r2SCAN-D4//ωB97X-D3(BJ) gives the gas-phase dissociative electron attachment e⁻ + hfac → CF3C(O)CHCO + CF3⁻ (parent molecule: the neutral radical of the hexafluoroacetylacetonato ligand) (remark: not checked against measurements) a thermochemical threshold at 0 K of -0.64 eV.

PBE0-D3(BJ)//ωB97X-D3(BJ) predicts that the gas-phase dissociative electron attachment e⁻ + FeCpH → FeH⁻ + Cp (remark: not checked against measurements) has a thermochemical threshold at 0 K of 2.86 eV.